Simulation summary

crystal, space group, method, E_f [eV atom⁻¹]
Ag2In, C2/c, r²SCAN, -0.04
Cu4SBr3, "Pmn21, No. 31", r²SCAN, -0.34
CdCa3Br8, "R-3m, No. 166", r2SCAN+rVV10, -1.98
In2FePbO6, "R3, No. 146", r2SCAN+U, -1.59